| Compound | Symmetry | System | Method | Remark | Result |
|---|---|---|---|---|---|
| Nb₅Mo₃ | P4/mmm, tetragonal | - | PBEsol | - | average volume per atom 16.6 Å3/atom |
| Al4N3P | P-43m | +0.75% biaxial strain in the (001) plane | r2SCAN | without LO-TO splitting | ω_max(Γ) 601 cm^-1 |
| CrB4 | Immm | -0.8% uniaxial strain along [100] | r2SCAN | without LO-TO splitting | ω_max(Γ) 965 cm^-1 |
| double perovskite Ba2ScNbO6 | Fm-3m | - | PBEsol | - | average volume per atom 13.8 Å3/atom |